crystal & case & theory & remark & ΔE$_{seg}$, 5th atomic layer → surface layer (< 0 if favourable) [eV] & energy change on moving the solute from the fifth to the second atomic layer (negative if favourable) [eV] & segregation energy E$_{seg}$ in the third atomic layer relative to the fifth (negative if favourable) [eV] & E$_{seg}$, L5 → L4 (negative if favorable) [eV] \\
\hline
4H-SiC (11$\bar{2}$0) surface with all dangling bonds capped by H & neutral N atom on Si's site, 1.07 nm² cell & r2SCAN+rVV10 & this method missed its lab check; includes a rearrangement of the surface; the dopant has lost some of that site's bonds & -2.51 & -0.72 & -0.11 & -0.06 \\